Crystal & Space group & Method & Remark & Result & measured \\
\hline
Ti3Ge7WTcF32 & Cm, monoclinic & r2SCAN+U+rVV10 & the magnetic order is undecided & largest atomic magnetic moment 3.54 μB; saturation magnetic polarisation Js 0.05 T; energy change from FM to the most stable non-FM ordering -2 meV per magnetic atom & - \\
NiSnO3 & Ibca, orthorhombic & hybrid DFT (HSE06) & - & calculated smallest valence-to-conduction band separation at the same k-point 3.03 eV; mass per unit volume 6.62 g cm⁻³; ΔE vs. competing phases 26 meV atom⁻¹ & - \\
Na8(O2)(OH)6 & P-1 & r2SCAN+rVV10 & - & mass per unit volume 2.29 g cm⁻³; ΔE vs. competing phases 32 meV atom⁻¹; crystal binding energy relative to isolated atoms 3.48 eV/atom & - \\
Sn5V6O24 & P1, triclinic & DFT (r2SCAN) & - & formation enthalpy -2.2 eV/atom & - \\
Ca2Bi2O7 & P3_121, trigonal & DFT (r2SCAN) & - & bulk elastic modulus 118 GPa & - \\
W2TeI2 & Cmcm, orthorhombic & G0W0 from r2SCAN & - & calculated Eg,dir − Eg (G0W0, no excitonic effects) 0.00 eV & - \\
LiPa3O8 & Pm-3m, cubic & HSEsol & - & atomic volume 12 Å3/atom & - \\
Na3As & P6_3/m, hexagonal & r2SCAN+rVV10 & - & formation enthalpy -0.5 eV/atom & Na3As (P63/mmc): formation enthalpy = -205.02 kJ/mol (single crystal, 298.15 K) \\
LaAg2GaS4 & I222 & DFT (r2SCAN) & - & net spin moment 0.0 μ_B/atom & - \\
InGa3Sb4 & P-43m, cubic & r2SCAN+rVV10 & - & mass per unit volume 5.61 g cm⁻³; ΔE vs. competing phases 15 meV atom⁻¹; crystal binding energy relative to isolated atoms 3.04 eV/atom & - \\
Hf2TiO6 & P21/c & hybrid DFT (HSE06) & - & calculated energy band gap 4.5 eV & - \\
Rh2InAl (0 0 1) surface & P4/mmm, tetragonal & RPBE & - & oxygen adsorption energy calculated with the RPBE functional 1.12 eV; RPBE adsorption energy of CO -0.34 eV; RPBE adsorption energy difference ΔE_O − ΔE_CO 1.46 eV & - \\